Calculations on MnFe5Co2 (I4/mmm) with PBEsol yield a density of states within about 0.4 eV of the Fermi energy of 0.995 states/eV per atom, a spin polarization near the Fermi level of 22.63 % and a maximum site-projected spin moment of 2.426 Bohr magnetons.
Calculations on neutral interstitial nitrogen (Nᵢ) in In₂MgRh (Cmcm, #63) (cell size N_atoms = 24) with PBEsol yield a density of states within about 0.4 eV of the Fermi energy of 0.370 states/eV per atom.